DFT results

We ran r²SCAN on orthorhombic La₂Pt₅Zn₃ in Ibam, orthorhombic and found that its bare intraband plasma frequency ħω_p is 2.90 eV, its lowest bare plasma energy over all polarisations is 2.29 eV, its lowest-energy plasmon is 11.84 eV, its solar-weighted absorptance of an optically thick sample is 41 %, its daylight transmittance of a 10 nm film is 22 % and its hyperbolic spectral bandwidth Δ(ħω) is 0.00 eV.

We ran r²SCAN on monoclinic La₂PtGa₂ in C2/m, monoclinic and found that its bare intraband plasma frequency ħω_p is 2.75 eV, its lowest bare plasma energy over all polarisations is 1.88 eV, its lowest-energy plasmon is 12.71 eV, its plasmonic figure of merit −ε′/ε″ at 633 nm is 0.28, its solar-weighted absorptance of an optically thick sample is 43 % and its daylight transmittance of a 10 nm film is 36 %.

When tetragonal BaMg₄In₂ in P4₂/mnm, tetragonal is calculated with r²SCAN, the bare intraband plasma frequency ħω_p is 3.27 eV, the lowest bare plasma energy over all polarisations is 3.21 eV, the lowest-energy plasmon is 10.33 eV, the plasmonic figure of merit −ε′/ε″ at 633 nm is 0.56, the solar-weighted absorptance of an optically thick sample is 31 % and the daylight transmittance of a 10 nm film is 22 %.

When orthorhombic ordered Ba₀.₅Sr₀.₅Zn₂ in Immm, orthorhombic is calculated with r²SCAN, the bare intraband plasma frequency ħω_p is 4.39 eV, the lowest bare plasma energy over all polarisations is 3.51 eV, the lowest-energy plasmon is 9.97 eV, the plasmonic figure of merit −ε′/ε″ at 633 nm is 1.4, the solar-weighted absorptance of an optically thick sample is 30 % and the daylight transmittance of a 10 nm film is 49 %.